compound, space group, theory, result
monoclinic CuNb2O6, -, r2SCAN, elastic constant (C46) 6.5 GPa
Li2HfS3, C2/c, r2SCAN with spin–orbit coupling, valence split off energy 0.16 eV; valence spin splitting 0.00 meV; valence spin splitting coefficient α 0.00 eV Å; conduction spin splitting 0.00 meV; conduction spin splitting coefficient α 0.00 eV Å
V5Co, Cmmm, r2SCAN, nearest neighbours (V–Co) 2.50 Å; nearest neighbours (V–V) 2.50 Å
AgSbS3, R-3, r2SCAN with spin–orbit coupling, r2SCAN gap with the coupling 0.50 eV